First-principles data

formula & case & method & remark & result \\
\hline
amorphous In-Ga-Zn oxide (In:Ga:Zn = 3:1:1) & O atom (bonded to 3 In and 1 Zn; 3.09 Å from the defect) at an O vacancy holding one H (charge +1; as H on metal; the missing O was bonded to 3 In and 1 Zn; nearest metals In at 2.1 Å, In at 2.2 Å, Zn at 2.6 Å, In at 2.7 Å and Zn at 2.9 Å) & HSE06 on r2SCAN geometries & such values missed their lab check; a learned potential made the glass & NQCC C_Q for ¹⁷O 1.46 MHz \\
amorphous In-Ga oxide (In:Ga = 1:1) & O atom (bonded to 2 In and 1 Ga; 2.77 Å from the defect) at an O vacancy holding two H (charge 0; as two H on metals; the missing O was bonded to 2 In and 2 Ga; nearest metals Ga at 2.2 Å, Ga at 2.2 Å, In at 2.3 Å, In at 2.8 Å and In at 3.4 Å) & HSE06 on r2SCAN geometries & such values missed their lab check; a learned potential made the glass; the sign means little, as η is near 1 & NQCC C_Q for ¹⁷O 4.30 MHz \\
amorphous multicomponent oxide with In, Ga and Zn cations in a mole ratio of 2:1:3 & O atom (bonded to 3 In and 1 Zn at 1.99 to 2.21 Å) (the lower in coupling of 2 such), defect-free, quenched sample 5 & LAK on r2SCAN geometries & such values missed their lab check; a learned potential made the glass & NQCC C_Q for ¹⁷O -2.79 MHz \\
amorphous In-Ga-Zn oxide (In:Ga:Zn = 3:2:1) & O atom (bonded to 2 In and 1 Ga at 1.86 to 2.16 Å), defect-free, quenched sample 3 & r2SCAN with semicore states & such values missed their lab check; a learned potential made the glass & NQCC C_Q for ¹⁷O 4.94 MHz \\
amorphous Ga-Zn-O with Ga:Zn = 2:1 & O atom (bonded to 2 Ga and 1 Zn; 3.89 Å from the defect) at interstitial H (charge -1; as H on metal; nearest metals Ga at 1.6 Å, Ga at 2.5 Å, Ga at 2.9 Å, Ga at 3.0 Å and Ga at 3.2 Å) & r²SCAN & such values missed their lab check; a learned potential made the glass; usually not the lowest form at this charge & NQCC C_Q for ¹⁷O 5.17 MHz; quadrupole asymmetry parameter η 0.82 \\
amorphous In-Ga-O with In:Ga = 2:1 & O atom (bonded to 1 In and 2 Ga; 3.89 Å from the defect) at an O vacancy holding one H (charge -1; as H on metal; the missing O was bonded to 4 In; nearest metals In at 2.1 Å, In at 2.2 Å, In at 2.3 Å, In at 2.4 Å and Ga at 2.7 Å) & LAK on r2SCAN geometries & such values missed their lab check; a learned potential made the glass; it may ionize in a larger cell; metals trap two of the electrons, and in HSE06 such forms are almost never as stable as charge +1 & NQCC C_Q for ¹⁷O 4.26 MHz \\
amorphous In-Ga-Zn oxide (In:Ga:Zn = 1:4:1) & O atom (bonded to 2 In and 1 Ga; 2.69 Å from the defect) at an O vacancy holding one H (charge -1; as H on metal; the missing O was bonded to 1 In and 2 Ga; nearest metals In at 1.7 Å, Ga at 1.9 Å, Ga at 1.9 Å, Ga at 3.2 Å and Ga at 3.6 Å) & LAK on r2SCAN geometries & such values missed their lab check; a learned potential made the glass; metals trap two of the electrons, and in HSE06 such forms are almost never as stable as charge +1 & NQCC C_Q for ¹⁷O 5.16 MHz \\
amorphous In-Zn-O with In:Zn = 5:1 & O atom (bonded to 4 In at 2.16 to 2.40 Å), defect-free, quenched sample 5 & LAK on r2SCAN geometries & such values missed their lab check; a learned potential made the glass & NQCC C_Q for ¹⁷O 2.64 MHz \\
InGaZnO$_4$ with an amorphous structure & O atom (of a hydroxyl; neighbours Ga at 1.91 Å (which has 4 O), Ga at 2.12 Å (5 O); H at 0.967 Å; 0.97 Å from the defect) at interstitial H (charge -1; as a hydroxyl; nearest metals Ga at 2.6 Å, Ga at 2.7 Å, In at 2.9 Å, Ga at 3.0 Å and Ga at 3.4 Å) & LAK on r2SCAN geometries & such values missed their lab check; a learned potential made the glass; metals trap two of the electrons, and in HSE06 such forms are almost never as stable as charge +1; includes a lasting rearrangement of the glass & NQCC C_Q for ¹⁷O -7.01 MHz; quadrupole asymmetry parameter η 0.63 \\
amorphous In-Ga-O with In:Ga = 1:5 & O atom (bonded to 3 Ga; 3.29 Å from the defect) at interstitial H (charge -1; as H on metal; nearest metals Ga at 1.5 Å, In at 2.5 Å, Ga at 2.8 Å, Ga at 2.9 Å and Ga at 3.2 Å) & HSE06 on r2SCAN geometries & such values missed their lab check; a learned potential made the glass; usually not the lowest form at this charge & NQCC C_Q for ¹⁷O 4.62 MHz \\
amorphous multicomponent oxide with In, Ga and Zn cations in a mole ratio of 2:3:1 & O atom (bonded to 2 In and 1 Ga; 3.04 Å from the defect) at an O vacancy (charge 0; the missing O was bonded to 2 In and 2 Ga; nearest metals In at 1.9 Å, Ga at 1.9 Å, Ga at 2.4 Å, In at 2.4 Å and In at 3.6 Å) & r²SCAN & such values missed their lab check; a learned potential made the glass & NQCC C_Q for ¹⁷O 5.90 MHz; quadrupole asymmetry parameter η 0.22 \\
amorphous Ga-Zn-O with Ga:Zn = 1:1 & O atom (neighbours Ga at 1.82 Å (which has 4 O), Ga at 1.93 Å (5 O), Zn at 2.01 Å (4 O); 1.91 Å from the defect) at an O vacancy (charge +2; the missing O was bonded to 2 Ga and 1 Zn; nearest metals Zn at 2.1 Å, Ga at 2.1 Å, Ga at 2.5 Å, Ga at 3.1 Å and Ga at 3.7 Å) & HSE06 on r2SCAN geometries & such values missed their lab check; a learned potential made the glass; includes a lasting rearrangement of the glass & NQCC C_Q for ¹⁷O 5.82 MHz; quadrupole asymmetry parameter η 0.85 \\
amorphous multicomponent oxide with In, Ga and Zn cations in a mole ratio of 1:2:1 & O atom (bonded to 1 In, 1 Ga and 1 Zn at 1.81 to 2.06 Å), defect-free, quenched sample 5 & r2SCAN with semicore states & such values missed their lab check; a learned potential made the glass & NQCC C_Q for ¹⁷O 5.27 MHz \\
amorphous multicomponent oxide with In, Ga and Zn cations in a mole ratio of 5:1:3 & O atom (bonded to 3 In and 1 Zn; 2.68 Å from the defect) at an O vacancy with one H 3.7 Å away (charge +1; as H on metal; the missing O was bonded to 3 In and 1 Zn; the metals nearest to the vacant site are Zn at 1.6 Å, In at 2.1 Å, In at 2.6 Å, Zn at 3.0 Å and In at 3.0 Å) & LAK on r2SCAN geometries & such values missed their lab check; a learned potential made the glass & NQCC C_Q for ¹⁷O 1.61 MHz \\
amorphous Ga2O3 & O atom (bonded to 4 Ga; 3.53 Å from the defect) at an O vacancy holding one H (charge +1; as H on metal; the missing O was bonded to 3 Ga; nearest metals Ga at 1.9 Å, Ga at 2.1 Å, Ga at 2.1 Å, Ga at 3.0 Å and Ga at 3.2 Å) & r²SCAN & such values missed their lab check; a learned potential made the glass; the sign means little, as η is near 1 & NQCC C_Q for ¹⁷O 2.21 MHz; quadrupole asymmetry parameter η 0.99 \\
amorphous In-Ga-O with In:Ga = 1:2 & O atom (bonded to 1 In and 2 Ga; 3.84 Å from the defect) at an O vacancy holding one H (charge +1; as H on metal; the missing O was bonded to 1 In and 2 Ga; nearest metals Ga at 1.8 Å, Ga at 1.9 Å, In at 2.1 Å, Ga at 3.0 Å and Ga at 3.3 Å) & r²SCAN & such values missed their lab check; a learned potential made the glass & NQCC C_Q for ¹⁷O 5.34 MHz; quadrupole asymmetry parameter η 0.85 \\
amorphous multicomponent oxide with In, Ga and Zn cations in a mole ratio of 1:1:2 & O atom (bonded to 2 In, 1 Ga and 1 Zn at 1.89 to 2.27 Å), defect-free, quenched sample 8 & LAK on r2SCAN geometries & such values missed their lab check; a learned potential made the glass & NQCC C_Q for ¹⁷O -2.63 MHz \\
amorphous Ga-Zn oxide (Ga:Zn = 1:2) & O atom (bonded to 1 Ga and 2 Zn; 2.39 Å from the defect) at interstitial H (charge -1; as a hydroxyl; nearest metals Ga at 2.5 Å, Zn at 2.6 Å, Ga at 2.7 Å, Zn at 2.7 Å and Zn at 2.7 Å) & HSE06 on r2SCAN geometries & such values missed their lab check; a learned potential made the glass; metals trap two of the electrons, and in HSE06 such forms are almost never as stable as charge +1 & NQCC C_Q for ¹⁷O 4.48 MHz \\
amorphous In-Zn oxide (In:Zn = 1:2) & O atom (bonded to 1 In and 3 Zn at 1.94 to 2.18 Å), defect-free, quenched sample 6 & r2SCAN with semicore states & such values missed their lab check; a learned potential made the glass & NQCC C_Q for ¹⁷O 2.69 MHz \\
amorphous In-Zn-O with In:Zn = 1:5 & O atom (bonded to 4 Zn; 2.47 Å from the defect) at interstitial H (charge -1; as H on metal; nearest metals Zn at 1.7 Å, Zn at 1.7 Å, Zn at 1.7 Å, Zn at 3.3 Å and Zn at 3.4 Å) & LAK on r2SCAN geometries & such values missed their lab check; a learned potential made the glass; usually not the lowest form at this charge & NQCC C_Q for ¹⁷O 1.83 MHz \\
amorphous Ga-Zn-O with Ga:Zn = 5:1 & O atom (bonded to 2 Ga and 1 Zn; 2.84 Å from the defect) at interstitial H (charge -1; as H on metal; nearest metals Ga at 1.5 Å, Ga at 2.4 Å, Ga at 2.6 Å, Ga at 3.0 Å and Ga at 3.1 Å) & r²SCAN & such values missed their lab check; a learned potential made the glass; usually not the lowest form at this charge & NQCC C_Q for ¹⁷O 4.88 MHz; quadrupole asymmetry parameter η 0.63 \\
amorphous In-Ga-Zn oxide (In:Ga:Zn = 4:1:1) & O atom (bonded to 1 In, 1 Ga and 2 Zn; 2.86 Å from the defect) at an O vacancy holding two H (charge +2; as one H on metal and a hydroxyl; the missing O was bonded to 3 In and 1 Zn; nearest metals In at 2.1 Å, In at 2.3 Å, Zn at 2.3 Å, In at 2.6 Å and Ga at 3.3 Å) & r²SCAN & such values missed their lab check; a learned potential made the glass & NQCC C_Q for ¹⁷O 4.00 MHz; quadrupole asymmetry parameter η 0.64 \\
amorphous In-Zn oxide (In:Zn = 2:1) & O atom (bonded to 4 In; 2.56 Å from the defect) at an O vacancy holding one H (charge +1; as H on metal; the missing O was bonded to 4 In; nearest metals In at 1.9 Å, In at 2.1 Å, In at 2.4 Å, In at 2.6 Å and In at 3.3 Å) & r²SCAN & such values missed their lab check; a learned potential made the glass & NQCC C_Q for ¹⁷O 1.72 MHz; quadrupole asymmetry parameter η 0.16 \\
amorphous multicomponent oxide with In, Ga and Zn cations in a mole ratio of 5:1:6 & O atom (bonded to 1 In, 1 Ga and 1 Zn; 2.74 Å from the defect) at an O vacancy holding one H (charge -1; as H on metal; the missing O was bonded to 4 Zn; nearest metals Zn at 1.8 Å, Zn at 1.9 Å, Zn at 2.1 Å, Zn at 2.1 Å and Ga at 3.5 Å) & r²SCAN & such values missed their lab check; a learned potential made the glass; it may ionize in a larger cell; metals trap two of the electrons, and in HSE06 such forms are almost never as stable as charge +1 & NQCC C_Q for ¹⁷O 4.05 MHz; quadrupole asymmetry parameter η 0.44 \\